crystal; symmetry; system; measured; functional; remark; result
MoP₂; C2/m, no. 12; +2.4% strain along [001], no Poisson relaxation; -; rev-vdW-DF2; -; electronic density of states near the Fermi level (within about 0.2 eV) 0.242 states/eV per atom
Sn₉CuAg₂; C2/m, no. 12; at the lattice parameters of Ag₂CuIn₉; -; HISS+SOC; -; theoretical E_gap 0.00 eV
MgMnZn2N; P4/mmm; -; -; LDA; not the ground state; "electronic density of states near the Fermi level (within about 0.2 eV) 0.612 states/eV per atom; near-EF spin polarization -34.48 %; maximum local spin moment 2.307 μ_B"
MoSe₂; R3̄m, no. 166; at the lattice parameters of SnSe₂; -; PBEsol+SOC; -; "maximum local spin moment 0.424 μ_B; largest orbital moment magnitude on any atom 0.043 μ_B"
Nb7Pb; I4/mmm; -; -; TASK; -; electronic density of states near the Fermi level (within about 0.2 eV) 1.065 states/eV per atom
CuPtW₂Mo₃Ti; Pm, no. 6; -; -; PET-OMat-S (machine-learned potential); -; "Voigt–Reuss–Hill shear modulus 71.50 GPa; E_VRH 193.7 GPa; ν (Hill average) 0.354; polycrystalline longitudinal sound velocity 4.949 km/s; transverse acoustic velocity vT in polycrystalline form 2.350 km/s; Debye temperature from elastic constants 316.2 K"
Sn₂Ge₅Si; Pmm2, no. 25; -; -; PBEsol; -; cell volume per atom 25.3 A^3/atom
N; Pa-3; -; a = 5.66 Å (cubic, cryogenic solid), density 1.0265 g/cm³ (α-cubic, 20.6 K); r2SCAN+D3(BJ); -; "a-axis length 5.406 angstrom; density 1.178 g/cm^3"